At the DFT-r2SCAN level, Nb₄Co₃Ir₅ (space group P2/m, #10) shows a computed electronic band gap of 0.00 eV.

At the DFT-PBEsol level, In₃GaN₂As₂ (space group Cm, #8) (+1% isotropic strain within the (010) plane) shows a mean atomic volume of 19.9 A^3/atom.

According to PET-OMat-S (machine-learned potential), PbMgCd2Zn2Se6 (space group Cm) has a VRH shear modulus G of 13.95 GPa, a polycrystalline Young's modulus (Hill) of 37.07 GPa, a maximum zone-centre phonon frequency ω_max of the modelled cell of 283.7 cm-1, a ν_VRH of 0.328, a longitudinal acoustic velocity (polycrystalline average) of 3.214 km/s and a polycrystalline shear wave velocity of 1.624 km/s.

According to DFT-PBEsol, TaGeSi (space group Cmmm, #65) has a room-temperature resistivity of 10.2 μΩ·cm. When TaGeSi (P6222) is measured, the resistivity is 60 μΩ cm (298 K).

At the PET-OMAD-S (machine-learned potential) level, InGa₂P₂Sb (space group Cm, #8) shows a VRH shear modulus G of 32.36 GPa, a polycrystalline Young's modulus (Hill) of 82.80 GPa, a ν_VRH of 0.279, an empirical Vickers hardness estimate of 4.887 GPa, a longitudinal acoustic velocity (polycrystalline average) of 4.601 km/s and a polycrystalline shear wave velocity of 2.547 km/s.

At the PET-MAD-S 1.6 (machine-learned potential) level, Ba₂Zn₂AsSbF₂ (space group P4mm, #99) shows a formation energy from the elements of -2.09 eV per atom.

At the DFT-r2SCAN level, Ti₂ZnSi (space group P4/mmm, #123) shows a room-temperature resistivity of 17.9 μΩ·cm.

According to DFT-PBEsol, V₃SnN (space group Pm3̄m, #221) has a near-Fermi-level density of states (DOS, window half-width ≈ 0.2 eV) of 1.066 states/eV per atom, a VRH shear modulus G of 92.33 GPa, a polycrystalline Young's modulus (Hill) of 242.7 GPa, a single-crystal elastic constant C11 of 367.9 GPa, a single-crystal elastic constant C12 of 142.6 GPa and a single-crystal elastic constant C44 of 80.80 GPa.

According to TASK, Ba₃InN₃ (space group P6₃/m, #176) has a hole eff. mass (directional harmonic avg.) of 1.004 m₀.

At the PET-OMAD-S (machine-learned potential) level, In4BNP4 (space group R3m) shows a bulk modulus of 80 GPa.

According to DFT-PBEsol, Lu₂N (space group P3̄m1, #164) has a room-temperature resistivity of 40.1 μΩ·cm.

At the DFT-r2SCAN level, BaHfBi₂ (space group R3̄m, #166) (+1% isotropic strain within the (0001) plane) shows a wavenumber of the lowest-lying optical phonon at the Brillouin zone centre (negative if imaginary) of 70.16 cm-1.